Calculated properties

At the r2SCAN level, a ZnSnBi2(11-20) slab in R3m, No. 160 (6.9 Å film) shows a work function φ of 4.60 eV. According to PBE+D3, an Al3Ag(111) slab in Pm-3m, No. 221 (11.6 Å film) has a work function φ of 3.99 eV. According to PBEsol, a Ti2CN(100) slab in Pmmn, No. 59 (9.0 Å film) has a work function φ of 3.71 eV. According to revPBE, the (11-20) surface of InVC2 in R3m (5.1 Å film) has a work function φ of 3.84 eV. At the PBE level, the (001) surface of Ta2WSi6 in C222 (19.6 Å film) shows a work function φ of 4.11 eV. According to PBE, the (110) surface of TiMoCoAu in P4mm (4.5 Å film) has a work function φ of 4.41 eV. According to r2SCAN, the (001) facet of froodite (Bi2Pd) (22.4 Å film) has a work function φ of 4.20 eV. According to PBEsol, the (10-10) surface of LiC6 in P6/mmm (3.7 Å film) has a work function φ of 6.23 eV. At the PBEsol level, a NaCl-type indium monotelluride(110) slab (4.4 Å film) shows a work function φ of 4.62 eV. At the PBE level, a Nb2GeS(010) slab in Imm2, No. 44 (5.2 Å film) shows a work function φ of 4.20 eV. According to vdW-DF-cx, an Ir2Pd3(001) slab in Immm, No. 71 (6.8 Å film) has a work function φ of 4.87 eV. According to PBE+D3(BJ), an ultrathin sheet of VAsBr in P3m1, No. 156 (1 layer) (remark: doubtful) has a work function φ of 4.36 eV.